Computed values

* F-terminated amorphous SiO2 (4.1 F nm⁻²), N atom (bonded to 2 C and Hf, and to Si of the surface) of intact adsorbed Hf(NEt2)4, adsorbed at a surface density of 0.69 × 10¹⁴ per cm²: r2SCAN on r2SCAN+rVV10 geometries (remark: one small patch, and a learned potential made the glass; the surface is metastable, as it has a lower form) Bader charge of N (ground state) -1.44 e, Bader charge of N (with the core hole, counting its charge) -1.28 e, adsorbate's gain of Bader electrons with the core hole (which overstates the charge transfer) 0.15